Calculated properties

ScAlTe3 (Cmc21) by G₀W₀@r²SCAN (with r²SCAN's spin-orbit coupling added) -> theoretical minimum direct band gap (G0W0+SOC) 1.71 eV, theoretical G₀W₀+SOC gap difference Eg(direct) − Eg(fundamental) 0.00 eV
sodium aluminum oxide Na3AlO3 (C2/m, No. 12) by G₀W₀@r²SCAN -> theoretical minimum direct band gap (G0W0+SOC) 6.38 eV, theoretical G₀W₀+SOC gap difference Eg(direct) − Eg(fundamental) 0.25 eV
orpiment (As2S3) by G₀W₀@r²SCAN (with r²SCAN's spin-orbit coupling added) -> theoretical minimum direct band gap (G0W0+SOC) 3.22 eV, theoretical G₀W₀+SOC gap difference Eg(direct) − Eg(fundamental) 0.23 eV
calcium magnesium tin telluride Ca2MgSnTe4 (R-3m, No. 166) by G₀W₀@r²SCAN (with r²SCAN's spin-orbit coupling added) -> theoretical minimum direct band gap (G0W0+SOC) 2.01 eV, theoretical G₀W₀+SOC gap difference Eg(direct) − Eg(fundamental) 0.00 eV
Bi6As10O23 (P1, No. 1) by G₀W₀@r²SCAN (with r²SCAN's spin-orbit coupling added) -> theoretical minimum direct band gap (G0W0+SOC) 3.20 eV, theoretical G₀W₀+SOC gap difference Eg(direct) − Eg(fundamental) 0.03 eV
Ca2TiGeO6 (P21/c) by G₀W₀@r²SCAN (with r²SCAN's spin-orbit coupling added) -> theoretical minimum direct band gap (G0W0+SOC) 5.37 eV, theoretical G₀W₀+SOC gap difference Eg(direct) − Eg(fundamental) 0.02 eV
zirconium molybdenum oxide ZrMo2O8 (C2, No. 5) by G₀W₀@r²SCAN (with r²SCAN's spin-orbit coupling added) -> theoretical minimum direct band gap (G0W0+SOC) 4.19 eV, theoretical G₀W₀+SOC gap difference Eg(direct) − Eg(fundamental) 0.94 eV
BeSiN2 (P2_12_12_1, No. 19) by G₀W₀@r²SCAN -> theoretical minimum direct band gap (G0W0+SOC) 8.12 eV, theoretical G₀W₀+SOC gap difference Eg(direct) − Eg(fundamental) 0.26 eV
Lu2Sn2O7 (Fd-3m) by G₀W₀@r²SCAN (with r²SCAN's spin-orbit coupling added) -> theoretical minimum direct band gap (G0W0+SOC) 4.98 eV, theoretical G₀W₀+SOC gap difference Eg(direct) − Eg(fundamental) 0.00 eV
Li2MgSiS4 (Pmn2_1, No. 31) by G₀W₀@r²SCAN -> theoretical minimum direct band gap (G0W0+SOC) 5.56 eV, theoretical G₀W₀+SOC gap difference Eg(direct) − Eg(fundamental) 0.00 eV
Ba2PtO3 (Immm) by G₀W₀@r²SCAN (with r²SCAN's spin-orbit coupling added) -> theoretical minimum direct band gap (G0W0+SOC) 1.94 eV, theoretical G₀W₀+SOC gap difference Eg(direct) − Eg(fundamental) 0.01 eV
HfGe4O10 (Pbcn, No. 60) by G₀W₀@r²SCAN (with r²SCAN's spin-orbit coupling added) -> theoretical minimum direct band gap (G0W0+SOC) 4.80 eV, theoretical G₀W₀+SOC gap difference Eg(direct) − Eg(fundamental) 0.00 eV
lanthanum bismuth aluminum oxide LaBiAl2O6 (R3, No. 146) by G₀W₀@r²SCAN (with r²SCAN's spin-orbit coupling added) -> theoretical minimum direct band gap (G0W0+SOC) 4.69 eV, theoretical G₀W₀+SOC gap difference Eg(direct) − Eg(fundamental) 0.11 eV
Cs10Si4Te3 (R3m) by G₀W₀@r²SCAN (with r²SCAN's spin-orbit coupling added) -> theoretical minimum direct band gap (G0W0+SOC) 2.47 eV, theoretical G₀W₀+SOC gap difference Eg(direct) − Eg(fundamental) 0.12 eV
thortveitite-type Mg2As2O7 by G₀W₀@r²SCAN (with r²SCAN's spin-orbit coupling added) -> theoretical minimum direct band gap (G0W0+SOC) 6.91 eV, theoretical G₀W₀+SOC gap difference Eg(direct) − Eg(fundamental) 0.00 eV
Ga2Ge2AsTe (R-3m) by G₀W₀@r²SCAN (with r²SCAN's spin-orbit coupling added) -> theoretical minimum direct band gap (G0W0+SOC) 1.10 eV, theoretical G₀W₀+SOC gap difference Eg(direct) − Eg(fundamental) 0.40 eV
Cd3Sn2TeI6Br2 (P-3m1, No. 164) by G₀W₀@r²SCAN (with r²SCAN's spin-orbit coupling added) -> theoretical minimum direct band gap (G0W0+SOC) 1.20 eV, theoretical G₀W₀+SOC gap difference Eg(direct) − Eg(fundamental) 0.00 eV
aluminum telluride Al2Te3 (C2/m, No. 12) by G₀W₀@r²SCAN (with r²SCAN's spin-orbit coupling added) -> theoretical minimum direct band gap (G0W0+SOC) 2.45 eV, theoretical G₀W₀+SOC gap difference Eg(direct) − Eg(fundamental) 0.07 eV
AlGeAsO6 (Pmn21) by G₀W₀@r²SCAN (with r²SCAN's spin-orbit coupling added) -> theoretical minimum direct band gap (G0W0+SOC) 4.19 eV, theoretical G₀W₀+SOC gap difference Eg(direct) − Eg(fundamental) 0.00 eV
potassium bismuth oxide K3BiO (C2/m, No. 12) by G₀W₀@r²SCAN (with r²SCAN's spin-orbit coupling added) -> theoretical minimum direct band gap (G0W0+SOC) 1.08 eV, theoretical G₀W₀+SOC gap difference Eg(direct) − Eg(fundamental) 0.08 eV
Ca7Cd4As4Te5 (R-3m, No. 166) by G₀W₀@r²SCAN (with r²SCAN's spin-orbit coupling added) -> theoretical minimum direct band gap (G0W0+SOC) 1.56 eV, theoretical G₀W₀+SOC gap difference Eg(direct) − Eg(fundamental) 0.00 eV
Sr3SnSe2S2 (P3_1, No. 144) by G₀W₀@r²SCAN (with r²SCAN's spin-orbit coupling added) -> theoretical minimum direct band gap (G0W0+SOC) 2.20 eV, theoretical G₀W₀+SOC gap difference Eg(direct) − Eg(fundamental) 0.00 eV
ordered AlSb0.5As0.5 (P-4m2, No. 115) by G₀W₀@r²SCAN (with r²SCAN's spin-orbit coupling added) -> theoretical minimum direct band gap (G0W0+SOC) 1.45 eV, theoretical G₀W₀+SOC gap difference Eg(direct) − Eg(fundamental) 0.00 eV
beryllium tin arsenide BeSnAs2 (Pna2_1, No. 33) by G₀W₀@r²SCAN (with r²SCAN's spin-orbit coupling added) -> theoretical minimum direct band gap (G0W0+SOC) 1.35 eV, theoretical G₀W₀+SOC gap difference Eg(direct) − Eg(fundamental) 0.17 eV
CdIn4As4S (R3m, No. 160) by G₀W₀@r²SCAN (with r²SCAN's spin-orbit coupling added) -> theoretical minimum direct band gap (G0W0+SOC) 0.28 eV, theoretical G₀W₀+SOC gap difference Eg(direct) − Eg(fundamental) 0.00 eV
Sr3IrAsH5 (P-6) by G₀W₀@r²SCAN (with r²SCAN's spin-orbit coupling added) -> theoretical minimum direct band gap (G0W0+SOC) 2.10 eV, theoretical G₀W₀+SOC gap difference Eg(direct) − Eg(fundamental) 0.01 eV
BaSO4 (Pnma, No. 62) by G₀W₀@r²SCAN (with r²SCAN's spin-orbit coupling added) -> theoretical minimum direct band gap (G0W0+SOC) 9.64 eV, theoretical G₀W₀+SOC gap difference Eg(direct) − Eg(fundamental) 0.03 eV
strontium gallium oxide SrGa2O4 (Pnma, No. 62) by G₀W₀@r²SCAN (with r²SCAN's spin-orbit coupling added) -> theoretical minimum direct band gap (G0W0+SOC) 5.22 eV, theoretical G₀W₀+SOC gap difference Eg(direct) − Eg(fundamental) 0.00 eV
In2(O2)F4 (C2/m) by G₀W₀@r²SCAN (with r²SCAN's spin-orbit coupling added) -> theoretical minimum direct band gap (G0W0+SOC) 5.12 eV, theoretical G₀W₀+SOC gap difference Eg(direct) − Eg(fundamental) 0.27 eV
pyrite-type CdS2 by G₀W₀@r²SCAN (with r²SCAN's spin-orbit coupling added) -> theoretical minimum direct band gap (G0W0+SOC) 2.65 eV, theoretical G₀W₀+SOC gap difference Eg(direct) − Eg(fundamental) 0.23 eV
LiGaAl2As2Se2 (P-4m2, No. 115) by G₀W₀@r²SCAN (with r²SCAN's spin-orbit coupling added) -> theoretical minimum direct band gap (G0W0+SOC) 2.82 eV, theoretical G₀W₀+SOC gap difference Eg(direct) − Eg(fundamental) 0.00 eV
rutile GeO2 (P42/mnm) by G₀W₀@r²SCAN (with r²SCAN's spin-orbit coupling added) -> theoretical minimum direct band gap (G0W0+SOC) 4.30 eV, theoretical G₀W₀+SOC gap difference Eg(direct) − Eg(fundamental) 0.00 eV